CdPtF6 (R-3), Bi substituting for Pt, 1 in 4 by LDA → total spin magnetic moment of the cell 0.972 μB, max. atomic spin moment m_s 0.147 μB
In2PAs (P-4m2), neutral As vacancy, 32-atom simulation cell by revPBE (remark: doubtful: the moment doesn't fit the electron count, so bands are partly filled on this k-mesh) → total spin magnetic moment of the cell 0.808 μB, max. atomic spin moment m_s 0.029 μB
W4SSe7 (P3m1), In substitutional on W (site 1 of 4), substituted fraction x = 1/12 by LDA (remark: doubtful) → total spin magnetic moment of the cell 0.042 μB, max. atomic spin moment m_s 0.007 μB
SnGe2Si3N8 (Pm), C substitutional on N (site 2 of 8), with 6.25% carbon by GGA-PBEsol → total spin magnetic moment of the cell 1 μB, max. atomic spin moment m_s 0.358 μB
matlockite PbFCl, In substitutional on Pb, biaxial ε_∥ = -1.5% on (001), 25% In by optB86b-vdW (remark: doubtful) → total spin magnetic moment of the cell 0.061 μB, max. atomic spin moment m_s 0.027 μB
K2CaC2O6 (R-3m), Al substitutional on C, with 25% aluminum by AM05 (remark: doubtful: the moment doesn't fit the electron count, so bands are partly filled on this k-mesh) → total spin magnetic moment of the cell 0.837 μB, max. atomic spin moment m_s 0.220 μB
HfVO4 (Cmmm), neutral O vacancy (next to 2 Hf and 1 V), 24-atom simulation cell by GGA-PBEsol → total spin magnetic moment of the cell 6.001 μB, max. atomic spin moment m_s 1.542 μB
RuOCl2, Fe substituting for Ru in a sheet, under -1% of biaxial strain in its plane, 25% Fe by RPBE → total spin magnetic moment of the cell 2.315 μB, max. atomic spin moment m_s 2.972 μB
ScYAlN3 (P3m1), Pb substitutional on Y, substituted fraction x = 1/4 by GGA-PBEsol (remark: doubtful: the moment doesn't fit the electron count, so bands are partly filled on this k-mesh) → total spin magnetic moment of the cell 0.554 μB, max. atomic spin moment m_s 0.098 μB
fluorite cerium dioxide, P substitutional on O, substituted fraction x = 1/16 by r²SCAN+rVV10 → total spin magnetic moment of the cell 1 μB, max. atomic spin moment m_s 0.287 μB
WMoSSe3 (P3m1), neutral Mo vacancy, 24-atom simulation cell by vdW-DF (remark: doubtful) → total spin magnetic moment of the cell 0.369 μB, max. atomic spin moment m_s 0.074 μB
NASICON-type CaTi4P6O24, neutral interstitial Ti, 35-atom simulation cell by GGA-PBEsol (remark: doubtful) → total spin magnetic moment of the cell 0.142 μB, max. atomic spin moment m_s 1.441 μB